Computed values

Compound & Case & Theory & Remark & Bi 4f core-level binding energy shift relative to substitutional Bi on the Si site in charge state +1 [eV] & Bi 4f BE shift due to initial-state effects, relative to the Bi-on-Si defect at q = +1 [eV] & Core-hole screening contribution to the Bi 4f binding-energy shift with respect to substitutional Bi_Si with charge +1 [eV] \\
\hline
Si (silicon) & complex formed by substitutional bismuth and substitutional carbon, charge +1, atom: Bi with 1 C at 2.40 Å and 3 Si at 2.66 Å, part of the defect & r2SCAN ΔSCF & such values missed their lab check, which had only other elements; one k-point can split like atoms by about 0.3 eV; the frozen core may make Bi's shifts too large & 0.25 & 0.28 & -0.03 \\